Calculated properties

r2SCAN meta-GGA predicts that the (100) surface of CdZnSSe [Pmn21] (4.0 Å film) has an ionization potential of 6.34 eV.
r2SCAN meta-GGA gives F on the O site in Ti3SiO [Cmcm] (1 in 6) a density of states within about 0.4 eV of the Fermi level of 0.489 states/eV per atom.
DFT (PBEsol) gives In on the Sn site in La4Ag3Sn [I4/mmm] (1 in 4) a substitution energy of 0.68 eV.
r2SCAN meta-GGA gives Mg on the Cu site in infinite-layer CaCuO2 (12.5% Mg) a density of states within about 0.4 eV of the Fermi level of 0.162 states/eV per atom.
r2SCAN+rVV10 gives Bi on the Si site in wurtz-kesterite Ag2FeSiS4 (1 in 4) a computed gap between filled and empty levels of 0.168 eV.
DFT (PBEsol) gives Zn on the Cu site in La3Cu2Al3 [P21/m] (1 in 8) a density of states within about 0.4 eV of the Fermi level of 0.755 states/eV per atom.
DFT (PBEsol) gives the (100) facet of neptunium diarsenide [P4/nmm] (3.9 Å film) a net moment of 0.99 μB per atom.
DFT (PBEsol) predicts that the (001) facet of CaZnP [C2/m] (18.8 Å film) has an electron affinity of 2.18 eV.
HSE06 hybrid DFT predicts that Pd8CdAu7Bi2 [Cm] (remark: doubtful: it includes the strain energy of another functional's geometry) has an energy of mixing from Pd4Au4Bi and Pd4Cd4Bi in the I4/mmm structure of -16.44 meV/atom.
rMS-RPBEl gives Al2MoO6 [P42/mnm] a computed widest gap near the Fermi level of 1.053 eV and a computed gap between filled and empty levels of 1.053 eV.
r2SCAN meta-GGA gives a neutral Zn self-interstitial in Sc2Au2Zn3 [C2/m] (28-atom cell, from the pure elements) a defect formation energy of 0.69 eV.
r2SCAN meta-GGA gives the (100) facet of Mg2LaPt2 [I4/mmm] (4.1 Å film) (remark: doubtful) a density of states within about 0.2 eV of the Fermi level of 0.527 states/eV per atom.